First-principles data

BaMg2(BO3)2 in P-1
functional: r2SCAN meta-GGA
average QTAIM atomic volume of Ba: 25.0 Å^3
average QTAIM atomic volume of Mg: 5.2 Å^3
average QTAIM atomic volume of B: 1.6 Å^3
average QTAIM atomic volume of O: 18.6 Å^3

orthorhombic Sr4SbAsN in Cmcm
functional: r2SCAN+rVV10
average QTAIM atomic volume of Sr: 20.3 Å^3
average QTAIM atomic volume of Sb: 55.5 Å^3
average QTAIM atomic volume of As: 50.0 Å^3
average QTAIM atomic volume of N: 18.8 Å^3

monoclinic silver permanganate (AgMnO4) in P21/c
functional: r2SCAN meta-GGA
average QTAIM atomic volume of Ag: 16.1 Å^3
average QTAIM atomic volume of Mn: 7.2 Å^3
average QTAIM atomic volume of O: 14.4 Å^3

orthorhombic CsIn3F10 in Pmma
functional: r2SCAN meta-GGA
average QTAIM atomic volume of Cs: 33.6 Å^3
average QTAIM atomic volume of In: 10.8 Å^3
average QTAIM atomic volume of F: 14.8 Å^3

orthorhombic Ca3Ni3Ge in Cmcm
functional: r2SCAN meta-GGA
average QTAIM atomic volume of Ca: 14.8 Å^3
average QTAIM atomic volume of Ni: 22.6 Å^3
average QTAIM atomic volume of Ge: 25.3 Å^3

tetragonal Ca2SiO3Cl2 in I4/m
functional: r2SCAN meta-GGA
average QTAIM atomic volume of Ca: 12.6 Å^3
average QTAIM atomic volume of Si: 2.8 Å^3
average QTAIM atomic volume of O: 15.5 Å^3
average QTAIM atomic volume of Cl: 29.7 Å^3

Cu3Ag5 in P4mm
functional: r2SCAN meta-GGA
average QTAIM atomic volume of Cu: 12.3 Å^3
average QTAIM atomic volume of Ag: 16.8 Å^3

cubic Cs4SnGe3Cl12 in Im-3m
functional: r2SCAN+rVV10
average QTAIM atomic volume of Cs: 38.3 Å^3
average QTAIM atomic volume of Sn: 19.8 Å^3
average QTAIM atomic volume of Ge: 15.7 Å^3
average QTAIM atomic volume of Cl: 31.4 Å^3

hexagonal Li3Zn2Sn4 in P63/mmc
functional: r2SCAN meta-GGA
average QTAIM atomic volume of Li: 4.0 Å^3
average QTAIM atomic volume of Zn: 21.4 Å^3
average QTAIM atomic volume of Sn: 35.0 Å^3

orthorhombic Pt2ZrAl in Pnma
functional: r2SCAN meta-GGA
average QTAIM atomic volume of Pt: 24.1 Å^3
average QTAIM atomic volume of Zr: 13.6 Å^3
average QTAIM atomic volume of Al: 5.5 Å^3

tetragonal HfNb2In in P4/mmm
functional: r2SCAN meta-GGA
average QTAIM atomic volume of Hf: 16.3 Å^3
average QTAIM atomic volume of Nb: 19.7 Å^3
average QTAIM atomic volume of In: 22.6 Å^3

orthorhombic CsLiP2O6 in Fdd2
functional: r2SCAN meta-GGA
average QTAIM atomic volume of Cs: 36.5 Å^3
average QTAIM atomic volume of Li: 3.1 Å^3
average QTAIM atomic volume of P: 2.9 Å^3
average QTAIM atomic volume of O: 17.7 Å^3